Computed values

Within r2SCAN, Ta2Fe3Co (P6_3/mmc, No. 194) is found to have a theoretical density of 12.20 g/cm3, an energy above the convex hull of competing phases of 44 meV/atom, a cohesion energy of 5.87 eV per atom and a DOS at the Fermi level of 1.00 per eV per atom.
In experiments on MnFeO3 (bixbyite, Ia-3), the density is 5.032 g/cm³ (X-ray). Within r2SCAN, MnFeO3 (Pnma) is found to have a theoretical density of 4.76 g/cm3, an energy above the convex hull of competing phases of 32 meV/atom and a cohesion energy of 5.13 eV per atom.
Experimentally, Rb2S (Fm-3m) has a density of 2.91 g/cm³ (293 K) and a cohesive energy of 2.75 eV per atom (heats of formation). antifluorite Rb2S (Fm-3m) was studied in r²SCAN+rVV10, where its theoretical density equals 2.95 g/cm3 and its cohesion energy equals 2.81 eV per atom.
Within r²SCAN+rVV10, KSc2InSe4 (P6_3/mmc, No. 194) is found to have a theoretical density of 4.59 g/cm3, an energy above the convex hull of competing phases of 18 meV/atom and a cohesion energy of 4.48 eV per atom.
Li2Mn2O5 (P-1, No. 2) was studied in r2SCAN, where its theoretical density equals 4.17 g/cm3 and its cohesion energy equals 4.79 eV per atom.
Experimentally, TiFeSi (ordered Fe2P-type superstructure, orthorhombic, Ima2) has a density of 5.51 g/cm³ (X-ray density). TiFeSi (Pnma, No. 62) was studied in r2SCAN, where its theoretical density equals 5.45 g/cm3, its energy above the convex hull of competing phases equals -33 meV/atom, its cohesion energy equals 5.32 eV per atom and its DOS at the Fermi level equals 0.25 per eV per atom.
CeAgPO (R-3m, No. 166) was studied in r²SCAN+rVV10, where its theoretical density equals 6.99 g/cm3, its energy above the convex hull of competing phases equals 82 meV/atom and its cohesion energy equals 5.32 eV per atom.
LuMn4Al8 (I4/mmm, No. 139) was studied in r2SCAN, where its theoretical density equals 5.13 g/cm3, its energy above the convex hull of competing phases equals -8 meV/atom, its cohesion energy equals 3.90 eV per atom and its DOS at the Fermi level equals 0.27 per eV per atom.